Computed values

| Compound | System | Method | Lu–S interatomic distance [Å] |
|---|---|---|---|
| gaseous LuS⁻ | singlet, anion of: lutetium monosulfide | ωB97X-D3(BJ) | 2.312 |